- beta-lithium arsenate, neutral interstitial Li, 32-atom supercell, elemental reference states: revPBE+D3(BJ) (remark: doubtful: it includes the strain energy of another functional's geometry) E_f 0.63 eV
- ZrN (zirconium nitride) [P63/mmc], neutral H at an interstitial site, 36-atom supercell, Zr-rich conditions: PET-OMat-S (machine-learned potential) E_f 0.54 eV
- Mg14SnSb [Amm2], neutral Sb-on-Mg antisite (site 5 of 7), 32-atom cell, from the pure elements: MACE-MPA-0 (machine-learned potential) E_f -0.30 eV
- In5AlP6 [P1], neutral In vacancy (site 2 of 5), 24-atom supercell, elemental reference states: GGA-PBEsol E_f 4.16 eV
- β-tin nitride [P63/m], neutral N vacancy (site 2 of 2), 28-atom supercell, N-rich conditions: LAK (remark: doubtful: it includes the strain energy of another functional's geometry) E_f 1.69 eV
- ordered Hf0.6Zr0.4N [C2/m], neutral Zr vacancy, 30-atom supercell, elemental reference states: r2SCAN+rVV10 (remark: doubtful: it includes the strain energy of another functional's geometry) E_f 2.84 eV
- GaSc5N6 [Pm], neutral N vacancy (site 5 of 6), 24-atom cell, from the pure elements: GGA-PBEsol E_f 2.71 eV
- Hf4C3N [R-3m], neutral C vacancy (site 1 of 2), 32-atom supercell, elemental reference states: GGA-PBE (remark: doubtful: it includes the strain energy of another functional's geometry) E_f 2.02 eV